Simulation summary

We ran r2SCAN on H interstitial at the asymmetric Σ75 (3 4̄ 0)/(2 1̄1 10) grain boundary in fcc Cu (misorientation 52.2°) (site ranked 48 of 151 from the most stable by a learned potential, 1.04 solute atoms per nm²) and found that its minimum H–Cu separation is 1.78 angstrom, its Bader partial charge on the H solute is -0.28 e and its volume of the Voronoi polyhedron around the H solute is 6.2 Å3.